| compound | symmetry | case | theory | remark | result |
|---|---|---|---|---|---|
| CaMnOS (1 0 0) | #36 | 3.7 Å slab | DFT-HSE06 | not the ground state; doubtful: the cells may differ in a second way, such as a distortion that only some of them made, so their differences needn't come from the stated change | electron affinity χ 2.12 eV |
| Mg$_{4}$HgPbSe$_{4}$Te$_{2}$ | #8 | - | DFT-PBEsol | - | ⟨ε$_{∞}$⟩ 6.914; static refractive index n(0) averaged over directions 2.630 |
| Ba2CoSi2O7 | P-421m | Sr substituting for Ba, 25% Sr | DSH | - | theoretical largest spacing between adjacent energy levels near the Fermi level 6.910 eV; theoretical highest occupied to lowest unoccupied eigenvalue gap 6.910 eV; total magnetization of the cell 6 Bohr magnetons; maximum site-projected spin moment 2.741 Bohr magnetons |
| SnGeSi$_{4}$ | #6 | phosphorus-on-silicon substitution (P$_\text{Si}$) (site 4 of 8), 1/16 substitution | DFT-HSE06 | doubtful: it includes the strain energy of another functional's geometry | substitution energy 0.58 eV |
| Ir$_{3}$B$_{2}$ (0 1 0) | #43 | 6.0 Å slab | r2SCAN+SOC | - | work function 5.21 eV |
| Rb$_{6}$Zn$_{3}$PTe$_{5}$ | #2 | near pair | DFT-r2SCAN | - | pair interaction energy (negative = attractive) -0.389 eV |
| IrN$_{2}$ (iridium pernitride) | #14 | phosphorus-on-nitrogen substitution (P$_\text{N}$) (site 1 of 2), 1/32 substitution | DFT-HSE06 | - | theoretical largest spacing between adjacent energy levels near the Fermi level 0.950 eV; theoretical highest occupied to lowest unoccupied eigenvalue gap 0.950 eV |
| CaZr3N4 | P63/mmc | - | r2SCAN+SOC | - | density of states within about 0.4 eV of the Fermi energy 0.250 states/eV per atom |
| Sb$_{2}$Se$_{2}$Te | #160 | nickel-on-antimony substitution (Ni$_\text{Sb}$) (next to 3 Se and 3 Te), 1/14 substitution | r2SCAN+rVV10 | - | substitution energy 0.60 eV |
| GaAlBAs$_{3}$ | #44 | - | DFT-PBEsol | - | m$_{h}$* (harmonic average over directions) 0.174 m_0; polycrystalline shear modulus in the Voigt-Reuss-Hill approximation 52.22 GPa; Hill-averaged Young's modulus 130.3 GPa; ν (Hill average) 0.247; Vickers hardness H$_{V}$ from an empirical formula 7.885 GPa |
| Cd$_{2}$Hg$_{2}$ZnS$_{5}$ (1 0 0) | #119 | 4.0 Å slab | DFT-HSE06 | - | specific surface energy 0.25 J m⁻² |
| V$_{2}$SnO$_{6}$ (11$\bar{2}$0) | #162 | 7.3 Å slab | DFT-PBEsol | - | theoretical E$_{gap}$ 0.58 eV |